4H-SiC (P63mc), Cl on C's site next to Ti on Si's site, 4H polytype, charge 0, spin 1/2, on the quasi-cubic site of C and the quasi-cubic site of Si, about Cs symmetry
functional: DD-PBE0 on HSE06 geometries
remark: the ground state is unsure
sum of C atomic spin populations: 0.12 electrons
sum of Cl atomic spin populations: 0.03 electrons
sum of Si atomic spin populations: 0.13 electrons
sum of Ti atomic spin populations: 0.72 electrons

fluorinated monoclinic HfO2(-111) surface (18.3 F/nm²), N atom (bonded to 2 C and Si, and to Hf of the surface; one of 2 alike) of intact adsorbed SiH(NMe2)3, adsorbed at an areal density of 0.76/nm²
functional: PBEsol ΔSCF on r2SCAN+rVV10 geometries
remark: its lab check passed, but had no case like this; the surface is metastable, as it has a lower form; a bond of the surface opens
N 1s core-level binding energy (CLBE, from the surface's pre-adsorption vacuum level, aligned to one measured peak): 406.65 eV

zero-bias MIM junction of FE Hf0.5Zr0.5O2(001) (Pca2_1) with Mo(110) on both sides, 8-cation-plane film, ordered cation arrangement, bcc Mo electrodes strained in-plane to match the film, sharp interfaces, single domain, P referenced to the cubic fluorite phase and pointing up, H interstitial between cation planes 5 and 6 counted from the bottom, 1 per 79 Å², charge-neutral supercell
functional: RPBE on r2SCAN+rVV10 geometries
remark: not checked against measurements; includes a change in the film far from the defect
E_f of the added H vs. H2 at 0 K (uncorrected): 1.44 eV

H_i near the SiO2/Si-strained Si0.75Ge0.25(110) interface, 0.4 Å from interface 1 in a-SiO2, bonded to 1 Si for q = +1 and to 1 Si for q = -1
functional: DFT-HSE06
remark: one site in one model; shallow levels aren't counted; its rebonding leaves an atom further out short of a bond
thermodynamically stable charge state for E_F at the Si0.75Ge0.25 valence band maximum: 1 e
charge state with the lowest formation energy for E_F at the CBM of Si0.75Ge0.25: -1 e

an extra Ag atom in amorphous La2O3, charge 0, mean over cells' lowest sites
functional: DFT-r2SCAN
remark: not checked against measurements; a learned potential made the glass; the glass settled further in some cells
insertion energy relative to bulk Ag: 1.74 eV
E_sol (ref. free Ag atom): -1.13 eV

Si-I, complex formed by a substitutional S impurity and a substitutional Au impurity, total magnetic moment 2 μB for q = +1 and 1 μB for q = 0
functional: DFT-HSE06
remark: the spin is unsure; such barriers missed their lab check, and real ones can be far lower
Marcus barrier for electron capture in charge state +1: 0.33 eV
Marcus barrier for hole capture in charge state 0: 0.21 eV

AlSb (F-43m) with O on 6.25% of the Sb sites (1.1×10²¹ cm⁻³), periodic array of neutral dopants, at the undoped r2SCAN+rVV10 lattice, site symmetry 3m
functional: DFT-r2SCAN
remark: not checked against measurements
average linear lattice expansion if the cell were free to relax: -1.300 %
dopant lattice expansion coefficient β = (Δa/a)/N: -12.15 Å^3
calculated bandgap shift caused solely by the dopants' lattice strain: -0.054 eV

single added Mo atom in borophosphosilicate glass of composition B:P:Si = 3:2:14, total charge +1, sample mean over the set of cells
functional: HSE06 on r2SCAN geometries
remark: not checked against measurements; the glass is a bond-switching model; an electronic state is unsure
overall barrier to travel 10 Å from the most stable position: 2.24 eV

adsorbate-free Pd(111), N atom (in C6H14NSi; bonded to 2 C and Si) of reacted SiH3(NiPr2) (split into C6H14NSi (on Pd) and 3 × H (on Pd)), adsorbed at an areal density of 0.95/nm²
functional: RPBE ΔSCF on r2SCAN+rVV10 geometries
remark: its lab check passed, but had no case like this; other products may be lower
N 1s core-level binding energy (CLBE, Fermi-level reference, aligned to one measured peak): 398.00 eV

chlorine-doped CdTe (F-43m) with a dopant concentration of 4.5×10²⁰ atoms/cm³ (3.12% of the tellurium replaced), neutral dopants in a periodic supercell, lattice constants fixed at the undoped r2SCAN+rVV10 values, without SOC
functional: LAK on r2SCAN geometries
remark: not checked against measurements
Fermi level position above the conduction band edge of the undoped host in the rigid-band approximation (RBA) at the same electron count: 0.967 eV
rigid-band density of states at the Fermi level of the undoped host at the same electron concentration: 2e+21 per eV per cm³

homogeneous gas-phase protolytic reaction between Hf(CH3O)3(NH2) and NH3 producing Hf(CH3O)2(NH2)2 and CH3OH
functional: ωB97X-D3(BJ)
r_Hf–N (new bond in product 1): 2.06 Å
MBO of the newly formed Hf–N bond in product 1: 1.05
Hirshfeld atomic charge of hafnium in product 1: 0.82 e
r_H–O (new bond in product 2): 0.96 Å
Mayer bond order of the new H-O bond in the second product: 0.98

amorphous In-Ga-O with In:Ga = 1:5, In atom (bonded to 5 O; 3.12 Å from the defect) at interstitial H (charge -1; as a hydroxyl; nearest metals Ga at 2.6 Å, Ga at 2.7 Å, Ga at 2.8 Å, Ga at 2.9 Å and Ga at 3.0 Å)
functional: DFT-r2SCAN
remark: such values missed their lab check, which had only other elements; a learned potential made the glass; metals trap two of the electrons, and in HSE06 such forms are almost never as stable as charge +1; includes a lasting rearrangement of the glass
¹¹⁵In nuclear quadrupole coupling constant (C_Q): -151 MHz
η (EFG): 0.41